DFT results

HSE predicts that the (110) Ir3InAl2 surface [P4/mmm] (4.2-Å-thick slab) (remark: doubtful: it includes the strain energy of another functional's geometry) has a γ_surf of 2.3 J m-2.
r²SCAN gives the (010) surface of TiMn2Pt3 [Cmmm] (11.8 Å film) (remark: not the ground state; doubtful) a γ_surf of 2.0 J m-2.